We ran DFT-PBEsol on the band of the Si-Ge stretch of GeH3 bonded to Si (mixed with the motion of the slab's own bonds; one mode per cell) at the reacting site after the step Ge2H6(g) → GeH3* + GeH3* (at the two atoms of one dimer (bare Si and bare Ge)) on otherwise H-terminated Si(001)-2×1 (A$_{cell}$ = 2.4 nm²) (remark: not checked against measurements; the product may have lower forms; less sure, as it couples to atoms that were held) and found that its infrared intensity (per cell, field normal to the surface) is 0.0 km/mol.
When the band of the O-H stretch of hydrogen-bonded OH bonded to Hf and Si (one mode per cell) at the reacting site before the step O-HfCl3* + glycol → O-HfCl2(OCH2CH2OH)* + HCl (earlier: HfCl4 binds at O-H and loses Cl as HCl) on (101)-oriented alpha-cristobalite SiO$_2$ with 4.9 Q3 Si-OH surface sites per nm² (A$_{cell}$ = 1.6 nm²) is calculated with r²SCAN+rVV10 (remark: not checked against measurements), the infrared intensity (per cell, field normal to the surface) is 0.1 km/mol.
We ran DFT-PBEsol on the band of the Ga-O stretch of OH bonded to Ga (the lower in wavenumber of 2 such; one mode per cell) at the reacting site after the step O-H* + O-AlMe2* → (O)2AlMe* + CH4 (earlier: AlMe3 monomer binds at O-H and loses Me as CH4) on amorphous InGaZnO$_4$ surface model (OH coverage = 6.9 nm⁻²) (A$_{cell}$ = 1.2 nm²) (remark: not checked against measurements; one small patch, and a learned potential made the glass; another conformer than in r2SCAN+rVV10; the product may have lower forms; rough, from few k-points) and found that its infrared intensity (per cell, summed over both in-plane directions) is 120 km/mol.
We ran r²SCAN+rVV10 on the band of the symmetric C-H stretch of CH3 bonded to Si (3 modes per cell) at the reacting site after the step O-H* + SiMe3(NMe2) → O-SiMe3* + HNMe2 on amorphous HfO$_2$ surface model (OH coverage = 6.7 nm⁻²) (A$_{cell}$ = 1.2 nm²) (remark: not checked against measurements; one small patch, and a learned potential made the glass; the product may have lower forms) and found that its infrared intensity (per cell, field normal to the surface) is 3.2 km/mol.
When the band of the O-H stretch of hydrogen-bonded OH bonded to two Al (the lower in wavenumber of 2 such; one mode per cell) at the reacting site before the step O-H* + O-HfCl3* → (O)2HfCl2* + HCl (earlier: HfCl4 binds at O-H and loses Cl as HCl) on hydroxylated α-Al$_2$O$_3$(0001) (15.3 bridging OH/nm²) (A$_{cell}$ = 1.4 nm²) is calculated with rev-vdW-DF2 (remark: not checked against measurements), the infrared intensity (per cell, field normal to the surface) is 8.1 km/mol.
We ran DFT-PBEsol on the band of the Mo-O stretch of O bonded to Mo and Ti (one mode per cell) at the reacting site before the step MoO2Cl* → MoO2* + Cl* (earlier: MoO2Cl2 dissociates at its bond to Cl) on bare anatase TiO2(101) (1.2 nm² cell) (remark: not checked against measurements) and found that its infrared intensity (per cell, field normal to the surface) is 37 km/mol.
When the band of the bend of CH bonded to two C and Ru (mixed with the skeletal bend at CH bonded to two C and Ru; the 7th highest in wavenumber of 7 such; 10 modes per cell) at the reacting site after the step RuCp2 → Ru(C5H5)* + C5H5* on Ru(0001) covered by a quarter monolayer of hcp-hollow O in a (2×2) structure (A$_{cell}$ = 1.0 nm²) is calculated with rev-vdW-DF2 (remark: not checked against measurements; another conformer than in r2SCAN+rVV10; the product may have lower forms), the infrared intensity (per cell, field normal to the surface) is 25 km/mol.
We ran DFT-PBEsol on the band of the antisymmetric N-H stretch of hydrogen-bonded NH2 bonded to Si (one mode per cell) at the reacting site after the step N-H* + SiMe3(NMe2) → N-SiMe3* + HNMe2 on amorphous Si$_3$N$_4$ with 4.3 NH$_2$/nm² and 4.3 NH/nm² (A$_{cell}$ = 1.2 nm²) (remark: not checked against measurements; one small patch, and a learned potential made the glass; the product may have lower forms) and found that its infrared intensity (per cell, field normal to the surface) is 2.1 km/mol.